When In2Pb [Fm-3m] is calculated with LDA, the mean Fermi velocity is 7.902 10⁵ m/s.
When CsCl-type YSb is calculated with rMS-RPBEl (remark: doubtful), the mean Fermi velocity is 3.624 10⁵ m/s.
When Au₂AgSn [R3m] is calculated with rev-vdW-DF2 (remark: doubtful), the mean Fermi velocity is 9.854 10⁵ m/s.
When MoZrN₂ [P-6m2] is calculated with LDA (remark: doubtful), the mean Fermi velocity is 2.566 10⁵ m/s.
When MgInSnPb [P4mm] is calculated with TM (remark: doubtful), the mean Fermi velocity is 10.48 10⁵ m/s.
When InBi [P-6m2] (+2% strain applied along the [0001] axis) is calculated with r²SCAN, the mean Fermi velocity is 9.871 10⁵ m/s.
We ran HSE on Ga₂RuIr [Fm-3m] (remark: doubtful) and found that its mean Fermi velocity is 11.86 10⁵ m/s.
When Sn₃Ga [Pm-3m] (in the unit cell of Cu₃Ga) is calculated with HSE (remark: doubtful), the mean Fermi velocity is 15.21 10⁵ m/s.
When Sr₂CoGe [R3m] (-1% strain applied along the [0001] axis) is calculated with r²SCAN+rVV10 (remark: doubtful), the mean Fermi velocity is 2.958 10⁵ m/s.
We ran rVV10+SOC on BaGe₂ [P6/mmm] (remark: doubtful) and found that its mean Fermi velocity is 5.265 10⁵ m/s.
We ran r²SCAN+D3(BJ) on IrS₂ [R-3m] and found that its mean Fermi velocity is 2.899 10⁵ m/s.
When AuAg [Pm-3m] is calculated with GGA-PBEsol (remark: doubtful), the mean Fermi velocity is 11.38 10⁵ m/s.
When SrZnSn [P-6m2] is calculated with HSE03 (remark: doubtful), the mean Fermi velocity is 4.394 10⁵ m/s.
We ran TASK on Sc2ZrPd [P4/mmm] (-0.5% biaxial strain in the (001) plane) and found that its mean Fermi velocity is 3.295 10⁵ m/s.
When Pd is calculated with r²SCAN, the mean Fermi velocity is 2.928 10⁵ m/s, the shear modulus (Hill average) is 41.35 GPa, the Young's modulus (Hill average) is 115.5 GPa, the energy relative to the P63/mmc structure is -14.95 meV/atom, the Poisson's ratio (Hill average) is 0.396 and the longitudinal speed of sound in a polycrystal is 4.521 km/s. Experimentally, it has a shear modulus of 43 GPa (polycrystal, coarse-grained, fully dense), a Young's modulus of 117 GPa (cold worked), a Poisson's ratio of 0.385 (fcc) and a longitudinal speed of sound of 4372 m/s (polycrystal, 293 K).
We ran GGA-PBEsol on SiPd2 [I4/mmm] (+1.12% shear strain between [100] and [001]) (remark: doubtful) and found that its mean Fermi velocity is 7.899 10⁵ m/s.